First-principles data

Calculations on Ti₄TaRu₅ in #123 with r2SCAN+SOC (remark: doubtful) yield a density of states within about 0.2 eV of the Fermi level of 0.406 states/eV per atom.
With PBEsol, we obtain for a (110)-oriented Mg₄Sc₃Ag surface in #123 (4.9-Å-thick slab) a density of states within about 0.2 eV of the Fermi level of 1.384 states/eV per atom.
With HSEsol, we obtain for a (110)-oriented Ta₃W₂Ru surface in #123 (4.5-Å-thick slab) (remark: doubtful) a density of states within about 0.2 eV of the Fermi level of 0.821 states/eV per atom.
Calculations on a (11-20)-oriented Ni₂Cu₂Al₃ surface in #160 (6.7-Å-thick slab) with r2SCAN+rVV10 yield a density of states within about 0.2 eV of the Fermi level of 0.641 states/eV per atom.
Calculations on a (101)-oriented Y₃AgZn₂ surface in #123 (6.7-Å-thick slab) with MS-B86bl yield a density of states within about 0.2 eV of the Fermi level of 1.126 states/eV per atom.
Calculations on HoAu₂ in #139 with HSE06 (remark: doubtful) yield a density of states within about 0.2 eV of the Fermi level of 0.290 states/eV per atom and a spin polarisation near the Fermi level of 0.84 %.
Calculations on a (111)-oriented WO₂ surface in #225 (14.1-Å-thick slab) with optB86b-vdW yield a density of states within about 0.2 eV of the Fermi level of 1.337 states/eV per atom.
Calculations on a (100)-oriented TaGa₂Al surface in #139 (15.2-Å-thick slab) with r2SCAN yield a density of states within about 0.2 eV of the Fermi level of 0.334 states/eV per atom.
With HSE06, we obtain for a (110)-oriented quaternary Heusler MnRhCoSn surface (4.3-Å-thick slab) a density of states within about 0.2 eV of the Fermi level of 0.421 states/eV per atom, a spin polarisation near the Fermi level of -15.57 % and a largest spin moment on one atom of 4.204 μB.
Calculations on the (110) surface of TiPd2In in Fm-3m (6.7 Å film) with optB88-vdW yield a density of states within about 0.2 eV of the Fermi level of 0.909 states/eV per atom.
With HISS, we obtain for La₃NiSn in #194 a density of states within about 0.2 eV of the Fermi level of 0.679 states/eV per atom.
With r2SCAN+SOC, we obtain for a (10-10)-oriented AuZn₅ surface in #189 (4.1-Å-thick slab) a density of states within about 0.2 eV of the Fermi level of 0.362 states/eV per atom.
With PBEsol, we obtain for a (010)-oriented Ca₂PtP surface in #38 (6.4-Å-thick slab) a density of states within about 0.2 eV of the Fermi level of 0.680 states/eV per atom.
With r2SCAN+D3(BJ), we obtain for the (100) surface of BaPt2Zn4 in P42/mnm (11.8 Å film) a density of states within about 0.2 eV of the Fermi level of 0.339 states/eV per atom.
With LDA, we obtain for a (110)-oriented LiTiFePt surface in #216 (8.3-Å-thick slab) a density of states within about 0.2 eV of the Fermi level of 0.962 states/eV per atom, a spin polarisation near the Fermi level of -51.68 % and a largest spin moment on one atom of 2.338 μB.
Calculations on CoNi₂Al₄ in #12 with SOGGA yield a density of states within about 0.2 eV of the Fermi level of 0.364 states/eV per atom.